Task: estimate the DD-PBE0 result for self-trapped holes (a peroxide at charge +2) in amorphous InGaZnO4 (cooled at 3 K/ps) (on atoms within a few Å of an O site at the top of the valence band, originally bonded to Zn at 1.89 Å, Zn at 1.94 Å, Zn at 1.99 Å, Zn at 2.10 Å) (remark: a learned potential made the glass; not checked against measurements, and a related check on crystals missed; a single hole may be bound too weakly; one site in one model; a lower form of another sort isn't counted).
Answer: double donor level (2+/+) below Ec 1.06 eV, donor level (+/0) below Ec 2.63 eV, double donor level (2+/+) above Ev 2.37 eV and donor level (+/0) above Ev 0.80 eV